Q: What does DFT-HSE06 give for Ge diffusing interstitially in wurtzite ZnO (charge state +4) (remark: In r2SCAN a form with the displaced host atom further from the guest, or the host further rearranged, lies up to 0.5 eV below the lowest compact form)?
A: The migration barrier (within the (0 0 1) plane) is 1.65 eV.

Q: What does r²SCAN+rVV10 give for a random alloy of ZnGe0.875Sn0.125As2 (space group I-42d, No. 122)?
A: The energy of formation is -0.22 eV per atom.

Q: What does DFT-HSE06 give for the (10-10) surface of BiCoSeO6 (space group P-31c) (ending in half a plane of Bi2O4 over CoSe, from the bulk band edges)?
A: The ionization potential is 7.12 eV.

Q: What does DFT-HSE06 give for Ni on Ti's site in cubic SrTiO3 (space group Pm-3m) (remark: further charges may be stable; The perfect crystal gains by a distortion that a defect or a carrier set off in another calculation, so it is probably unstable at 0 K, and these numbers are for the undistorted form)?
A: The transition level above valence band (0/-1) is 0.88 eV, the transition level below conduction band (0/-1) is 2.46 eV, the transition level above valence band (-1/-2) is 0.89 eV and the transition level below conduction band (-1/-2) is 2.44 eV.

Q: What does r²SCAN+rVV10 give for the (001) face of ordered MgTe0.2Se0.8 (space group I-4m2, No. 119) (top layer half a layer of Te, then Mg, from the bulk band edges)?
A: The ionization potential is 7.21 eV.

Task: estimate the r²SCAN+rVV10 result for the (001) surface of Cu2ZnGeTe3S (space group Cm) (ending in half a plane of Cu over Te).
Answer: work function 4.78 eV

Task: estimate the r²SCAN with HSE06 band edges result for a Ga interstitial in BaGa4O7 (space group Pmn21, No. 31) (at the defect's most favorable μ limit) (remark: further charges may be stable).
Answer: formation energy with Fermi level in mid gap 0.13 eV

Q: What does DFT-r2SCAN give for NpAsSe (space group P21/m, No. 11)?
A: The net moment is 0.00 μB per atom.

Q: What does r²SCAN with HSE06 band edges give for a substitutional S impurity at the As site in Ca5Ga2As6 (space group Pbam, No. 55) (lattice site 4h, frac. coords 0.16 0.1 0.5, in the growth limit where the defect forms most readily) (remark: further charges may be stable)?
A: The formation energy with Fermi level at valence band top (charge +1) is 0.76 eV and the formation energy with Fermi level at valence band top (charge -1) is 1.80 eV.

Task: estimate the r²SCAN with HSE06 band edges result for the O vacancy in Mg2GeO4 (space group Imma, No. 74) (site multiplicity 8, Wyckoff letter i, coordinates 0.22, 0.25, 0.0).
Answer: zero phonon line (hole capture at charge +1) 3.08 eV, relaxation energy (hole capture at charge +1) 1.39 eV, mean phonon energy (hole capture at charge +1) 58 meV, lower bound on the Huang Rhys factor (hole capture at charge +1) 24.1, classical barrier to nonradiative capture (hole capture at charge +1) 0.51 eV and emission peak if radiative (hole capture at charge +1) 1.68 eV

Task: estimate the DFT-r2SCAN result for the Ge vacancy adjacent to a substitutional Sb impurity at the Ge site in tetragonal GeO2.
Answer: transition level above valence band (-2/-3) 1.06 eV

Task: estimate the DFT-r2SCAN result for the (100) surface of L12 Mn3Ge (space group Pm-3m) (ending in 2 Mn over Ge).
Answer: work function 4.21 eV